Computed values

Formula  Symmetry  Case  Theory  Remark  Result
trigonal Ti5VC4  P-3m1  -  PBEsol  -  density of states N(E) averaged over approximately EF ± 0.2 eV 0.424 states/eV per atom
ReWSe4  -  two-dimensional crystal  PBE  -  average nearest-neighbor distance 2.533 Å; thickness between the outermost atoms 3.731 Å; lattice parameter along the a axis 3.266 Å; lattice parameter b 5.932 Å; mean bond length between the Re site and its 8 nearest neighbours 2.621 Å
orthorhombic GeSiO4  Cmmm  -1.2% [100] uniaxial strain  SevenNet-l3i5 (machine-learned potential)  -  energy relative to the unstrained structure 1.869 meV/atom; uniaxial stress (tension positive) -5.756 GPa
orthorhombic WMo  Cmm2  -  optB88-vdW  -  density of states N(E) averaged over approximately EF ± 0.2 eV 0.539 states/eV per atom
Na2Cd3Se4  P-43m  -  PBEsol  -  orientationally averaged effective hole mass (harmonic average) 0.289 m_e; modulus of rigidity (Hill average) 11.44 GPa; Hill-averaged Young's modulus 31.07 GPa; C11 51.99 GPa; C12 28.65 GPa
trigonal Cu2AlGaO4  P-3m1  -  SevenNet-l3i5 (machine-learned potential)  -  average volume per atom 11 Å3/atom
tetragonal YGaN2  I41/amd  fixed YScN2 cell  PET-OMat-S+D3(BJ) (machine-learned potential)  without LO-TO splitting  highest optical phonon frequency at Γ 479 cm^-1
YCI  -  two-dimensional crystal, +1.5% uniaxial strain along the shortest lattice vector  PET-OMat-S (machine-learned potential)  -  energy relative to the unstrained structure 1.475 meV/atom; in-plane uniaxial stress (+ tensile, − compressive) 1.335 N/m